Calculated properties

[r²SCAN shifted to the HSE06 gap] monoclinic Ag1 O6 U1 V1 (P21/c, no. 14): refractive index at long wavelengths = 2.11, electronic permittivity = 4.47, refractive index at 589 nm = 2.20, birefringence at long wavelengths = 0.143, birefringence at 589 nm = 0.153, Abbe number = 17
[r2SCAN] monoclinic Cr1 N3 Sr1 (P21/m, no. 11): energy of formation = -0.7 eV/atom